Formula; Functional; Remark; Reaction energy from total electronic energies [eV]; Reaction Gibbs energy at 200 °C with all gaseous species at partial pressures of 1 bar [eV]; Reaction Gibbs energy at 300 °C with all gaseous species at partial pressures of 1 bar [eV]; Reaction Gibbs energy at 400 °C with all gaseous species at partial pressures of 1 bar [eV]
reaction MoO2I2(g) + H2O(g) → Mo(s) + 3/2 O2(g) + 2 HI(g); RPBE//rev-vdW-DF2; this method missed its lab check, putting depositions too far uphill; 7.91; 6.76; 6.57; 6.39